Formula  Space group  Case  Functional  Remark  Result
rhombohedral RbBrCl$_2$  R$\bar{3}$m  (0001)-plane biaxial strain: -2%  DFT-HSE06  -  calculated smallest direct gap 4.073 eV; hole mass (harmonic mean over directions) 2.195 m_e; energy relative to the unstrained cell 2.343 meV/atom; mean in-plane stress, positive in tension -0.528 GPa
orthorhombic InTe$_2$  Cmcm  -  rVV10  doubtful  density of states within about 0.2 eV of the Fermi level 0.454 states/eV per atom
triclinic C$_{14}$H$_{18}$Br$_2$N$_2$Pd  P$\bar{1}$  -  GLLB-SC  doubtful  hole mass (harmonic mean over directions) 5.494 m_e
BaOsFeO6  P-31m  -  DFT-PBEsol  doubtful  density of states within about 0.4 eV of the Fermi level 0.459 states/eV per atom
trigonal CsYMnCl$_6$  P312  -  DFT-PBEsol  -  largest spin moment on one atom 4.326 μB
orthorhombic C$_4$H$_{12}$Si  Pnma  under 6 GPa pressure  rVV10  -  mean electron mass 0.62 electron masses
tetragonal LaZr$_2$Pd$_2$  I4/mmm  -  PET-OMat-S (machine-learned potential)  -  elastic constant C44 23.69 GPa; Poisson's ratio (Hill average) 0.351; longitudinal speed of sound in a polycrystal 4.184 km/s; transverse speed of sound in a polycrystal 2.002 km/s; elastic Debye temperature 232.9 K
Sr2SeI2  R-3m  -  rVV10  -  volume 38.6 Å³ per atom